We ran r2SCAN+SOC on Al2In2NSb3 [Pmm2] and found that its E_form is -0.09 eV per atom. When CuAgZr [I4mm] is calculated with BEEF-vdW, the E_form is -0.03 eV per atom. When Ta2BaF6 [P-31m] is calculated with TM, the E_form is -2.72 eV per atom. When Bi2Mg4O [I4/mmm] is calculated with PBEsol, the E_form is -0.91 eV per atom. When Cd2Pb2BiAs3 [C2] is calculated with HSE06, the E_form is 0.00 eV per atom. When ZnK2RbCsAs2 [R3m] is calculated with r2SCAN, the E_form is -0.58 eV per atom. When ordered BeSiP1.5Sb0.5 [C2] is calculated with r2SCAN, the E_form is -0.28 eV per atom. When Rh5InAl4 [P4/mmm] is calculated with optB86b-vdW (remark: doubtful: it includes the strain energy of another functional's geometry), the E_form is -0.94 eV per atom.